Computed values

Q: What does TASK give for oxygen vacancy with 2 incorporated hydrogen atoms near the interface of amorphous HfO2 on amorphous In3GaZn2O8 (d_int = 0.5 Å (in a-In3GaZn2O8, from interface #1)) (remark: one site in one model; the glass itself may hold the carrier; the passivant doesn't stay bonded at the defect; a nearby site is lower; a lower state of another sort isn't counted; includes a wider rearrangement of the stack; the same calculation in HSE06 missed its lab check)?
A: The (+4/+2) charge transition level above the VBM of amorphous In3GaZn2O8 is 0.58 eV.

Task: estimate the hybrid DFT (HSE06) result for near-interfacial V_O defect with one H atom added, a-Al2O3 on a-In3GaZn2O8 (d_int = 2.6 Å (in a-In3GaZn2O8, from interface #1)) (remark: one site in one model; one charge is only metastable; the passivant doesn't stay bonded at the defect; includes a wider rearrangement of the stack; its depth differs with its charge; this method missed its lab check).
Answer: (+3/+2) charge transition level above the VBM of amorphous In3GaZn2O8 3.30 eV